At the DFT (PBEsol) level, trigonal GaSiTa [P3_212, no. 153] shows a V/N of 15 A^3/atom.
According to rev-vdW-DF2, triclinic AsCd4Cl2P [P1, no. 1] has a V/N of 29 A^3/atom.